Calculated properties

Ir4RuFe in P2/m, no. 10 | PBEsol+SOC | net magnetic moment 0.31 μB per atom
Au2Pd9Cr in I4/mmm, no. 139, I4/mmm ordering, 56% unlike pairs | PBEsol (remark: doubtful) | net magnetic moment 0.24 μB per atom
PdNi5Fe in Imm2, no. 44 | PBEsol | net magnetic moment 0.88 μB per atom
Ni4PdMnFe2 in P4/mmm, no. 123 | r2SCAN | net magnetic moment 1.65 μB per atom